First-principles data

Formula; Symmetry; Case; Theory; Remark; Result
wurtzite GaN; P63mc; pair made of a substitutional Al impurity at the Ga site and a H interstitial (Al_Ga–H_i), Cs-symmetric defect, net charge -1; RPBE at r2SCAN's lattice; -; bond length r(Al–H) in the defect centre 1.768 Å
bare, unpassivated amorphous Al2O3; -; "surface Al atom (bonded to H and 3 O; level with the adsorbate-free surface's top heavy atom) beside reacted SiH4 (split into SiH3 (on O) and H (on Al)), coverage 0.90 × 10¹⁴ cm⁻²"; r2SCAN+rVV10; "one small patch, and a learned potential made the glass; other products may be lower"; "interatomic distance between bonded Al and H atoms 1.58 Å; shortest Al-O bond distance 1.72 Å; longest Al–O bond length 1.86 Å"